First-principles data

compound	symmetry	system	functional	remark	result
aqueous reaction HfF₃-NH₂ + F⁻ (Hf–N cleavage, cluster model of an oxidized Hf nitride surface)	-	3 additional explicit water molecules, 1 M etchant, pathway in which the metal first binds the incoming group	B3LYP-D4/C-PCM	this method missed its lab check; the metal has fewer neighbors than in many solids, so may react far more easily than its film; the metal may hold too few waters; ωB97M-V's barriers on metals are below measured ones	ΔG(lower → upper point) at T = 25 °C using the barrier-determining pair from ωB97M-V 58.8 kJ mol⁻¹
Ru diffusion along the Σ5 (210)[001] symmetric tilt grain boundary in fcc Ir	-	-	DFT-r2SCAN	this method missed its lab check	E_m of the substitutional Ru–Ir vacancy pair along [001] 1.44 eV; E_m of the substitutional Ru–Ir vacancy pair along [12̄0] 1.89 eV; migration activation energy E_m of interstitial(cy) Ru parallel to [001] 1.35 eV; migration activation energy E_m of interstitial(cy) Ru parallel to [12̄0] 1.49 eV
hexagonal La₂O₃	No. 164	Fe substitutional on La	r2SCAN with HSE06 band edges	this method missed its lab check on levels	zero-phonon line for hole capture in charge state -1 3.33 eV; reorganization energy for hole capture by the q = -1 defect 1.53 eV; mean phonon energy ħω for hole capture at q = -1 36 meV; lower bound on the Huang–Rhys factor S for hole capture in charge state -1 43.0; classical barrier height E_b for nonradiative h⁺ capture at q = -1 0.52 eV; full width at half maximum of the emission band at room temperature for hole capture at charge -1 0.71 eV
second transition state for Si–O bond cleavage by aqueous F⁻ in the SiO₂ cluster model Si(OSiH₃)(OH)₂-OSiH₃	-	2 further explicit waters, etchant at 1 mol/L, associative path; at this point: Si-O breaks	B3LYP-D4/C-PCM	-	interatomic distance r(Si-O) for the bond to the departing group 2.406 Å; imaginary frequency magnitude 130 cm⁻¹